When orthorhombic CsHo₂Ag₃Te₅ (space group Cmcm) is calculated with HSE (remark: 4f levels left out), the computed E_g is 1.65 eV.

We ran HSE on monoclinic CsErP₂O₇ (space group P2₁/c) (remark: 4f levels left out) and found that its computed E_g is 6.97 eV.